We ran r2SCAN on C2Fe17Y2 (C2/m) and found that its V/N is 13 Å³/atom. When Fe2Sc3Si3 (Cmcm) is calculated with r2SCAN, the plasma frequency ωp is 1.92 eV, the √⟨v_F²⟩ is 2.55 ×10⁵ m/s, the ρ0 × λ is 34.7 ×10⁻¹⁶ Ω m², the ωp,min is 0.82 eV, the maximum Drude plasma frequency is 2.74 eV and the resistivity scaling figure of merit ρλ for the best axis is 17.8 ×10⁻¹⁶ Ω m². We ran r2SCAN on Cu2La4Sn5 (C2/m) and found that its Fermi-level DOS projected onto La 5d orbitals (per eV per La atom) is 0.54, its Fermi-level DOS projected onto La 4f orbitals (per eV per La atom) is 0.061, its Fermi-level DOS projected onto Cu 3d orbitals (per eV per Cu atom) is 0.068, its Fermi-level DOS projected onto Sn 5s orbitals (per eV per Sn atom) is 0.029 and its Fermi-level DOS projected onto Sn 5p orbitals (per eV per Sn atom) is 0.20. When Pa2OBr8 (Immm) is calculated with r2SCAN+rVV10, the average QTAIM atomic volume of Pa is 18.7 Å^3, the average QTAIM atomic volume of O is 15.8 Å^3 and the average QTAIM atomic volume of Br is 39.4 Å^3. We ran r2SCAN+rVV10 on Br4In3Tl (Cmmm) and found that its energy separation ΔE to the next valence band is 0.36 eV. We ran r2SCAN on AuNbRh2 (P4/mmm) and found that its Re εr at 633 nm wavelength is 13 and its imaginary part of the relative permittivity at 633 nm is 48. When Ti5Si3 (P63/mcm) is calculated with r2SCAN, the Re εr at 633 nm wavelength is -0.46 and the imaginary part of the relative permittivity at 633 nm is 25. When HfGa7 (Fm-3m) is calculated with r2SCAN, the density of states at the Fermi level is 0.38 per eV per atom.